First-principles data

Q: What does r2SCAN+U give for triclinic Bi<sub>2</sub>V<sub>3</sub>(PO<sub>4</sub>)<sub>6</sub> (No. 1)?
A: The electron effective mass at 24° from the normal to the ab plane is 21 mₑ and the conduction-band effective mass at 25° from the a axis is 44 mₑ.

Task: estimate the r2SCAN+rVV10 result for triclinic WSe<sub>4</sub>At (No. 2).
Answer: Bader volume averaged over W sites 13.4 Å^3, Bader volume averaged over Se sites 27.1 Å^3 and Bader volume averaged over At sites 46.8 Å^3

Task: estimate the r2SCAN shifted to the HSE06 gap result for rhombohedral Ac<sub>6</sub>UO<sub>12</sub> (No. 148).
Answer: photon energy at which the direct absorption coefficient reaches 1 μm⁻¹ 4.32 eV, calculated absorption onset relative to the band gap 0.72 eV, photon energy at which the direct absorption coefficient reaches 10 μm⁻¹ 4.91 eV, direct-transition absorption coefficient α(589 nm) 0.00 per μm and limiting efficiency of a 0.5-micrometre-thick solar cell based on the direct absorption spectrum 0.2 %

Q: What does r²SCAN give for Mg6Pt2Au (Immm)?
A: The bare plasma frequency ω<sub>pl</sub> is 6.15 eV, the √⟨v_F²⟩ is 10.0 ×10⁵ m/s, the electrical resistivity times electron MFP is 13.9 ×10⁻¹⁶ Ω m², the minimum plasma frequency is 6.09 eV, the plasma frequency along the direction where it is highest is 6.25 eV and the resistivity × MFP along the best axis is 13.3 ×10⁻¹⁶ Ω m².

Q: What does r2SCAN+rVV10 give for triclinic C<sub>11</sub>H<sub>17</sub>F<sub>3</sub>N<sub>2</sub>O<sub>2</sub> (No. 2)?
A: The n-type DOS effective mass is 5.8 mₑ, the effective density of states in the conduction band at 300 K is 3.5e+20 cm⁻³, the spacing of the two lowest CBs is 0.20 eV, the hole effective mass m<sub>p</sub>* is 4.0 mₑ, the valence band DOS mass is 4.7 mₑ and the valence-band effective DOS at 300 K is 2.6e+20 cm⁻³.

Q: What does r²SCAN give for ZrCuGa (P63/mmc)?
A: The closest Zr–Cu contact distance is 2.58 Å and the minimum Ga–Ga interatomic distance is 2.82 Å.

Task: estimate the r2SCAN+rVV10 result for triclinic C<sub>30</sub>H<sub>24</sub>CuN<sub>6</sub>O<sub>10</sub>S<sub>2</sub> (No. 2).
Answer: closest N–H contact distance 1.01 Å, closest H–C contact distance 1.08 Å, closest N–O contact distance 1.23 Å, closest C–O contact distance 1.24 Å, closest N–C contact distance 1.32 Å and minimum C–C interatomic distance 1.39 Å

Q: What does r2SCAN+rVV10 give for monoclinic PaBrCl<sub>3</sub> (No. 12)?
A: The electric field gradient V<sub>zz</sub> at Br is 12.0 ×10²¹ V/m², the η<sub>Q</sub>(Br) is 0.74, the magnitude of e²qQ/h at the Br site is 89.5 MHz and the position of the highest-frequency peak in the bromine NQR spectrum is 48.6 MHz.

Task: estimate the r²SCAN result for RhSnSbO6 (P42nm).
Answer: bulk elastic modulus 223 GPa

Task: estimate the r²SCAN result for monoclinic Ti<sub>4</sub>Nb<sub>3</sub>Mo<sub>4</sub> (No. 12).
Answer: E<sub>f</sub> -0.07 eV/atom

Q: What does r²SCAN give for tetragonal YMnPd<sub>6</sub> (No. 123)?
A: The V/N is 16.1 A^3/atom.

Q: What does r2SCAN shifted to the HSE06 gap give for monoclinic Ag<sub>2</sub>Ti<sub>4</sub>O<sub>9</sub> (No. 12)?
A: The refractive index at 589 nm for light polarized along b is 2.26, the refractive index (589 nm, 39° from c) is 2.30 and the real part of the refractive index at 589 nm with the electric field 19° off the a axis is 2.35.

Q: What does r²SCAN give for monoclinic La<sub>3</sub>RhC<sub>4</sub> (No. 12)?
A: The Fermi-level DOS projected onto La 5d orbitals (per eV per La atom) is 0.35, the Fermi-level DOS projected onto La 4f orbitals (per eV per La atom) is 0.053, the Fermi-level DOS projected onto Rh 4d orbitals (per eV per Rh atom) is 0.10 and the Fermi-level DOS projected onto C 2p orbitals (per eV per C atom) is 0.084.

Q: What does r²SCAN give for tetragonal RhIn<sub>2</sub> (No. 123)?
A: The closest Rh–In contact distance is 2.74 Å.

Q: What does r²SCAN give for tetragonal Nb<sub>2</sub>Ge (No. 140)?
A: The color coordinate L* is 79, the redness (a*) is 2, the b* is 2 and the CIE 1976 a,b chroma is 3.

Q: What does r2SCAN+rVV10 give for triclinic CsHgHfTe<sub>3</sub> (No. 2)?
A: The ΔE<sub>hull</sub> is 9 meV/atom, the cohesive energy per atom is 3.50 eV/atom, the mass density is 6.80 g/cc and the formation energy E<sub>f</sub> calculated with spin–orbit coupling (SOC) is -0.884 eV/atom.

Q: What does r2SCAN+U+rVV10 shifted to the HSE06 gap give for monoclinic LiFe<sub>2</sub>Cl<sub>6</sub> (No. 5)?
A: The refractive index (589 nm, 32° from c) is 1.94, the refractive index at 589 nm for light polarized along b is 1.99 and the real part of the refractive index at 589 nm with the electric field 43° off the a axis is 2.04.

Task: estimate the r²SCAN result for tetragonal Pd<sub>9</sub>In<sub>2</sub>Bi (No. 123).
Answer: V/N 16.4 A^3/atom

Task: estimate the r2SCAN+SOC result for rhombohedral Mo<sub>2</sub>Sb<sub>2</sub>O<sub>11</sub> (No. 166).
Answer: valence-band spin-splitting energy 0.00 meV, k-linear spin-splitting coefficient of the valence band 0.00 eV Å, conduction-band spin splitting 0.00 meV and conduction band spin splitting parameter α<sub>c</sub> 0.00 eV Å

Q: What does r²SCAN give for tetragonal Sr<sub>8</sub>Pd<sub>5</sub>Au (No. 82)?
A: The elastic constant C<sub>16</sub> is 0.5 GPa.

Q: What does r2SCAN+rVV10 give for tetragonal Ca<sub>2</sub>Au<sub>2</sub>Bi (No. 127)?
A: The E<sub>f</sub> is -0.80 eV/atom.

Task: estimate the r²SCAN result for ThB6 (Pm-3m).
Answer: Th 6d PDOS per atom integrated over occupied states 2.0, occupied Th 6d band centre relative to E<sub>F</sub> -5.18 eV, Th 5f PDOS per atom integrated over occupied states 0.8, occupied Th 5f band centre relative to E<sub>F</sub> -2.30 eV, B 2p PDOS per atom integrated over occupied states 2.4 and occupied B 2p band centre relative to E<sub>F</sub> -6.34 eV

Q: What does r²SCAN give for monoclinic Au<sub>8</sub>Zn<sub>2</sub>Sb (No. 12)?
A: The ρ × λ (worst axis) is 15.3 ×10⁻¹⁶ Ω m².

Task: estimate the r2SCAN+rVV10 shifted to the HSE06 gap result for Na2MnTe2 (Ibam).
Answer: n<sub>∞</sub> 2.33, ion-clamped dielectric constant 5.44, refractive index at 589 nm 2.53, static electronic birefringence 0.086, birefringence at a wavelength of 589 nm 0.112 and Abbe value 7.8

Task: estimate the r2SCAN+rVV10 shifted to the HSE06 gap result for orthorhombic Ca<sub>5</sub>GeBi<sub>2</sub> (No. 62).
Answer: calculated absorption onset relative to the band gap 0.37 eV, photon energy at which the direct absorption coefficient reaches 10 μm⁻¹ 1.51 eV, direct-transition absorption coefficient α(589 nm) 33 per μm and limiting efficiency of a 0.5-micrometre-thick solar cell based on the direct absorption spectrum 14.8 %

Task: estimate the r2SCAN+rVV10 result for trigonal Gd<sub>2</sub>PbAt<sub>2</sub> (No. 164).
Answer: splitting between the top valence band and the next same-spin band 0.00 eV

Q: What does r²SCAN give for tetragonal Ca<sub>2</sub>CuZn (No. 123)?
A: The interband ε<sub>2</sub> at 0.5 eV is 27, the interband ε<sub>2</sub> at 0.75 eV is 13, the interband ε<sub>2</sub> at 1 eV is 5.8, the interband ε<sub>2</sub> at 1.25 eV is 2.1, the interband ε<sub>2</sub> at 1.5 eV is 2.2 and the interband ε<sub>2</sub> at 2 eV is 5.6.

Q: What does r²SCAN give for monoclinic Mg<sub>8</sub>NiZn<sub>2</sub> (No. 12)?
A: The elastic constant C<sub>46</sub> is 1.8 GPa.

Q: What does r²SCAN give for orthorhombic TiZn (No. 51)?
A: The R(450 nm) is 54 %, the R(550 nm) is 57 %, the R(633 nm) is 55 % and the R(650 nm) is 54 %.

Q: What does r²SCAN give for cubic MgTiIrAl (No. 216)?
A: The closest Mg–Al contact distance is 2.69 Å, the closest Mg–Ti contact distance is 2.69 Å and the closest Ti–Ir contact distance is 2.69 Å.

Task: estimate the r²SCAN result for orthorhombic La<sub>3</sub>Au<sub>2</sub>Ga<sub>3</sub> (No. 63).
Answer: mean Bader effective charge Q<sub>B</sub> of La 1.48 e, mean Bader effective charge Q<sub>B</sub> of Au -1.34 e and mean Bader effective charge Q<sub>B</sub> of Ga -0.59 e

Q: What does r2SCAN+rVV10 give for La6As2PTe3 (C2/m)?
A: The R(450 nm) is 28 %, the R(550 nm) is 28 %, the R(633 nm) is 21 % and the R(650 nm) is 19 %.